DFT results

Si: the Si(001) surface with 1 Cl and 2 H added, structure 2792e0
functional: PBEsol
energy from the start: -5.93 eV

Ti3As4Se2S4 (P-3m1)
functional: r2SCAN
formation energy: -0.99 eV/atom

CsAs4O6I (P6/mmm)
functional: HSE06
calculated least direct gap: 4.20 eV

Eu2PBr (R-3m)
functional: r2SCAN+rVV10
largest atomic moment: 6.80 μB
magnetisation: 1.44 T
size of the spin polarisation at Fermi level: 96 %
lead of parallel spins over the best other order: 5 meV per magnetic atom